Computed values

Q: What does r²SCAN give for an unsupported 2.92-nm-thick nanosheet with (110) faces, made of PtAl2 (platinum dialuminide) (Fm-3m, No. 225) (decomposed using atomic-sphere projections, conduction along [1-10] at 300 K, film of 14 atomic planes)?
A: The share of the ballistic conductance (layer 7 from the top, Al/Pt) is 7.3 %.

Task: estimate the r²SCAN result for an unsupported 3.11-nm-thick nanosheet with (10-10) faces, made of Re (rhenium) (P6_3/mmc, No. 194) (26 atomic planes, top and bottom Re-terminated, each 0.80 Å from the next plane inward as cut, 300 K, [1-210] transport direction, from projections on atom-centered spheres).
Answer: share of the ballistic conductance (layer 7 from the top) 3.8 %, share of the ballistic conductance (layer 8 from the top) 3.6 %, share of the ballistic conductance (layer 9 from the top) 3.5 %, share of the ballistic conductance (layer 10 from the top) 3.5 %, share of the ballistic conductance (layer 11 from the top) 3.6 % and share of the ballistic conductance (layer 12 from the top) 3.6 %

Q: What does r²SCAN give for a free-standing 3.09 nm thick (100) film of OsSi (Pm-3m) (21 atomic layers, both faces Si-terminated, 300 K, current along [010], by projection on atomic spheres) (remark: magnetic here, unlike the bulk, perhaps spuriously; functionals differ widely on its moments; another spin state competes)?
A: The share of the ballistic conductance (layer 7 from the top, Si) is 1.5 %, the share of the ballistic conductance (layer 8 from the top, Os) is 5.2 %, the share of the ballistic conductance (layer 9 from the top, Si) is 1.5 %, the share of the ballistic conductance (layer 10 from the top, Os) is 5.2 % and the share of the ballistic conductance (layer 11 from the top, Si) is 1.5 %.

Q: What does r²SCAN give for a freestanding NW (wire axis ∥ [0001], D = 1.07 nm) of Ti (titanium) (P6_3/mmc, No. 194) (longitudinal transport at 300 K, 24 atoms per period, from projections onto atom-centered spheres) (remark: magnetic here, unlike the bulk, perhaps spuriously; functionals differ widely on its moments)?
A: The share of the ballistic conductance (on the undercoordinated atoms) is 80.0 %.

Q: What does r²SCAN give for a free-standing 2.93 nm thick (001) film of TaAs (I41md) (20 atomic layers, unlike faces with the top one Ta-terminated, 300 K, current along the less conductive in-plane <100> axis, by projection on atomic spheres) (remark: magnetic here, unlike the bulk, perhaps spuriously)?
A: The share of the ballistic conductance (layer 19 from the top, Ta) is 7.3 % and the share of the ballistic conductance (layer 20 from the top, As) is 9.1 %.

Q: What does r²SCAN give for an unsupported 0.68-nm-thick nanosheet with (110) faces, made of Ir (iridium) (Fm-3m, No. 225) (decomposed using atomic-sphere projections, conduction along [1-10] at 300 K, film of 5 atomic planes) (remark: magnetic here, unlike the bulk, perhaps spuriously; functionals differ widely on its moments)?
A: The share of the ballistic conductance (layer 4 from the top) is 19.3 % and the share of the ballistic conductance (layer 5 from the top) is 22.5 %.

Q: What does r²SCAN give for a free-standing 1.19 nm thick (110) film of ZrSi2 (Cmcm) (20 atomic layers, both faces Si-terminated and cut 0.37 Å above the next Si layer, 300 K, current along [001], by projection on atomic spheres)?
A: The share of the ballistic conductance (layer 1 from the top, Si) is 7.2 %, the share of the ballistic conductance (layer 2 from the top, Si) is 4.2 %, the share of the ballistic conductance (layer 3 from the top, Si) is 5.9 %, the share of the ballistic conductance (layer 4 from the top, Zr) is 8.6 %, the share of the ballistic conductance (layer 5 from the top, Zr) is 10.0 % and the share of the ballistic conductance (layer 6 from the top, Si) is 2.3 %.

Q: What does r²SCAN give for a free-standing 1.2 nm thick (10-10) film of Al3Ir (P63/mmc) (10 atomic layers, both faces Al-terminated, 300 K, current along [1-210], by projection on atomic spheres) (remark: partly reconstructed from the ideal cut)?
A: The share of the ballistic conductance (layer 7 from the top, Al) is 2.4 %, the share of the ballistic conductance (layer 8 from the top, Al/Ir) is 14.4 %, the share of the ballistic conductance (layer 9 from the top, Al/Ir) is 15.6 % and the share of the ballistic conductance (layer 10 from the top, Al) is 7.8 %.

Q: What does r²SCAN give for an unsupported 1.14-nm-thick nanosheet with (001) faces, made of TaP (tantalum monophosphide) (I4_1md, No. 109) (asymmetric slab of 8 atomic layers, ordered F adlayer (9 atoms/nm²) on the Ta-terminated top surface, T = 300 K, transport along the higher-conductance in-plane <100> direction, projected onto atomic spheres)?
A: The share of the ballistic conductance (layer 6 from the top, P) is 1.9 %, the share of the ballistic conductance (layer 7 from the top, Ta) is 11.8 % and the share of the ballistic conductance (layer 8 from the top, P) is 8.2 %.